{"formula": "NiCuIn4", "sg": "P4/mmm", "case": "(101) surface, 14.3 Å film", "xc": "PBEsol", "theoretical band-gap energy [eV]": 0.0}
{"formula": "ScZnIn2", "sg": "Cmcm", "case": "neutral zinc vacancy (V_Zn), 32 atoms per supercell, pure elements as reference", "xc": "r2SCAN", "E_f [eV]": 0.6}
{"formula": "palladium(II) sulfide (PdS)", "sg": "P4_2/mmc", "case": "(101) surface plane, 9.1 Å thick film", "xc": "LDA", "remark": "doubtful: it includes the strain energy of another functional's geometry", "surface energy σ [J m⁻²]": 0.9}
{"formula": "Cs2In2As2O(010) slab", "sg": "C2/m", "case": "8.7 Å thick film", "xc": "r2SCAN", "conduction band minimum below the vacuum level [eV]": 2.8}
{"formula": "zeta′-Au5Sn", "case": "nickel-on-tin substitution (Ni_Sn), 1 in every 4 substituted", "xc": "r2SCAN", "DOS near E_F (about ±0.4 eV) [states/eV per atom]": 0.398}
{"formula": "VFe2Ni3", "sg": "P4/mmm", "xc": "r2SCAN", "DOS near E_F (about ±0.4 eV) [states/eV per atom]": 0.685, "spin polarization around the Fermi energy [%]": -23.33, "maximum spin magnetic moment on a single atom [μ_B]": 2.844}
{"formula": "La6NbO12", "sg": "R-3", "case": "(10-11) surface, 13.2 Å film", "xc": "PBEsol", "surface energy σ [J m⁻²]": 1.0}
{"formula": "La3PSe2", "sg": "Immm", "xc": "r2SCAN", "unit-cell parameter a [Å]": 4.293, "unit-cell parameter b [Å]": 6.083, "length of lattice vector c [Å]": 12.99, "calculated density [g/cc]": 5.930, "average nearest-neighbor distance ⟨d_NN⟩ [Å]": 3.000, "shortest interatomic distance d_min [Å]": 2.956}